Computed values

B at the Cu(111)/3C-SiC(111) coincidence interface with Si-terminated SiC, most favourable interstitial site, a single solute atom per 0.72 nm², 13:9 in-plane cell ratio, misoriented by 13.9°, SiC strained -1.4%/-1.4%
functional: DFT-r2SCAN
remark: not checked against measurements; an idealized interface, with no sites tried inside the SiC
energy change on moving the solute from an interstitial site in bulk Cu to the segregation site: -0.99 eV

boron at a Σ = 7 (111) twist boundary in an fcc copper bicrystal, solute coverage of one atom per 1.16 nm²
functional: RPBE
remark: the same calculation in r2SCAN missed its lab check
E_seg,min (from a bulk Cu interstitial site, negative if bound): -0.48 eV

B at the Cu/TaN coincidence phase boundary, (111) plane of Cu against the Ta-terminated (0001) plane of WC-type TaN, most favourable interstitial site, a single solute atom per 0.66 nm², 4:3 in-plane cell ratio, misoriented by 30°, TaN strained -0.6%/-0.6%
functional: DFT-r2SCAN
remark: not checked against measurements; an idealized interface, with no sites tried inside the TaN
energy change on moving the solute from an interstitial site in bulk Cu to the segregation site: -1.47 eV